Computed values

At the r2SCAN meta-GGA level, H at a Σ = 19 (116)[1-10] symmetric tilt GB in body-centred cubic Mo (most stable site, one solute atom per 0.61 nm²) shows a shortest H–Mo interatomic distance involving the solute of 1.95 Å, a Bader charge on the H solute atom of -0.54 e and a hydrogen solute atomic volume from Voronoi analysis of 11.9 Å^3.